formula & space group & theory & remark & formation energy [eV/atom] \\
\hline
Au2Ag3Pd5Sn2 & Cm & MS-PBEl & doubtful: it includes the strain energy of another functional's geometry & -0.2 \\
TiBi2 & Fddd & rev-vdW-DF2 & doubtful: it includes the strain energy of another functional's geometry & -0.1 \\